ClScTe, ultrathin sheet, uniaxial Δa/a0 = +2%, with a the shortest lattice vector
functional: LDA
hole mass (harmonic mean over directions): 1.543 m_e

trigonal Mo₂NiO₈Rb (space group P3̄m1, #164)
functional: PBE+U
lattice constant a: 5.790 Å
lattice constant c: 7.649 Å

tetragonal MoTaW (space group I4mm, #107)
functional: EAM (force field)
volume: 16.4 Å³ per atom

monoclinic AlAs₄GaIn₂ (space group Pm, #6)
functional: PBEsol
volume: 25.3 Å³ per atom

tetragonal CN₃Nb₂Ta₂ (space group I4/mmm, #139), +3% (001) biaxial strain
functional: r2SCAN
lattice constant a: 4.554 Å
lattice constant c: 8.758 Å
density: 11.00 g/cm³
mean distance to the nearest neighbour: 2.175 Å
shortest distance from Nb to its first shell of neighbours: 2.132 Å
longest distance from Nb to its first shell of neighbours: 2.278 Å

Y2AlGaO6 (space group R3)
functional: LDA
remark: doubtful: it includes the strain energy of another functional's geometry
formation energy: -3.35 eV per atom

hexagonal GaMn₆Sn (space group P6̄m2, #187)
functional: revPBE
density of states within about 0.2 eV of the Fermi level: 1.241 states/eV per atom
spin polarisation near the Fermi level: 33.30 %
largest spin moment on one atom: 1.648 μB

orthorhombic AgMo (space group Cmmm, #65)
functional: PET-MAD-S 1.6 (machine-learned potential)
formation energy: 0.56 eV per atom

Fe8PtNi3 (space group P-3m1), +1.5% uniaxial strain along [0001]
functional: PBEsol
mean transverse strain: -0.368 %

Li2VSe2 (space group P-4m2)
functional: PBEsol
magnetic moment: 0.60 μB per atom

hexagonal tungsten phosphide (space group P6̄m2, #187)
functional: PBE
density of states within about 0.2 eV of the Fermi level: 0.403 states/eV per atom
mean Fermi velocity: 6.540 10⁵ m/s

tetragonal ordered Sn₀.₂Si₀.₈C (space group I4̄, #82)
functional: LDA
remark: doubtful
electron effective mass: 0.29 electron masses